Calculated properties

According to GGA-PBE, monoclinic Mn2Au5 (space group C2/m, #12) has an E_f of -0.1 eV atom⁻¹.